Computed values

Within r2SCAN, monoclinic LaRh (P2_1/m) is found to have a density of states within about 0.4 eV of the Fermi level of 0.460 states/eV per atom.

Within rVV10, Sn2Se2S (Pm) is found to have a density of states within about 0.4 eV of the Fermi level of 0.466 states/eV per atom, a highest zone-centre vibration of the computed cell of 231.7 cm⁻¹ and an energy of mixing from Sn2Se3 and Sn2S3 in the R-3m structure of 3.711 meV/atom.

Within r2SCAN, W2Ga (Fmmm) (remark: doubtful: the average over energy may be far from the value at the Fermi level itself, and can even change the other way) is found to have a density of states within about 0.4 eV of the Fermi level of 0.624 states/eV per atom.

Within PBEsol, hexagonal HfVN2 (P-6) (lattice fixed to that of NbVN2) is found to have a density of states within about 0.4 eV of the Fermi level of 0.583 states/eV per atom.

TiGaSb (P4/nmm) was studied in LDA, where its density of states within about 0.4 eV of the Fermi level equals 0.795 states/eV per atom.

monoclinic Mn2FeCo3Si6 (C2/m) was studied in PBEsol, where its density of states within about 0.4 eV of the Fermi level equals 0.502 states/eV per atom, its shear modulus (Hill average) equals 99.69 GPa, its Young's modulus (Hill average) equals 263.5 GPa, its highest zone-centre vibration of the computed cell equals 410.7 cm⁻¹, its energy of mixing from MnCoSi2 and FeCoSi2 in the P4/mmm structure equals -4.288 meV/atom and its Poisson's ratio (Hill average) equals 0.321.

Within rev-vdW-DF2, orthorhombic Ti6HfNb2In3 (Cmmm) (-1.2% isotropic strain within the (001) plane) is found to have a density of states within about 0.4 eV of the Fermi level of 1.174 states/eV per atom.

monoclinic ordered HfSi0.25Ge0.75 (Pm) was studied in PBEsol, where its density of states within about 0.4 eV of the Fermi level equals 0.271 states/eV per atom, its shear modulus (Hill average) equals 81.33 GPa, its Young's modulus (Hill average) equals 205.6 GPa, its highest zone-centre vibration of the computed cell equals 352.5 cm⁻¹, its energy of mixing from HfGe and HfSi in the Pnma structure equals 5.006 meV/atom and its Poisson's ratio (Hill average) equals 0.264.

Within r2SCAN, hexagonal TiAg3 (P6_3/mmc) is found to have a density of states within about 0.4 eV of the Fermi level of 0.810 states/eV per atom, a spin polarisation near the Fermi level of 37.33 %, a highest zone-centre vibration of the computed cell of 203.8 cm⁻¹, a largest spin moment on one atom of 1.247 μB and an energy of mixing from Ti and Ag in the P63/mmc structure of 137.6 meV/atom.

Within PBEsol, orthorhombic ordered AlSnSe1.5S0.5 (Fmm2) is found to have a density of states within about 0.4 eV of the Fermi level of 0.271 states/eV per atom.

Mo (Im-3m) was studied in HSE06, where its density of states within about 0.4 eV of the Fermi level equals 0.441 states/eV per atom.

WGe2 (I4/mmm) was studied in r2SCAN+SOC, where its density of states within about 0.4 eV of the Fermi level equals 0.227 states/eV per atom.

trigonal BaAlAs2O8 (P-3m1) was studied in r2SCAN+D4, where its density of states within about 0.4 eV of the Fermi level equals 0.561 states/eV per atom.

Within r2SCAN, tetragonal Mg2InBi (P4/mmm) is found to have a density of states within about 0.4 eV of the Fermi level of 0.335 states/eV per atom.

Within r2SCAN, In6AsP2Sb3 (C2/m) is found to have a density of states within about 0.4 eV of the Fermi level of 0.437 states/eV per atom.

Within PBEsol, Zr4SnGe (Imma) is found to have a density of states within about 0.4 eV of the Fermi level of 0.751 states/eV per atom, a highest zone-centre vibration of the computed cell of 245.1 cm⁻¹ and an energy of mixing from Zr2Ge and Zr2Sn in the P4/nmm structure of 26.57 meV/atom.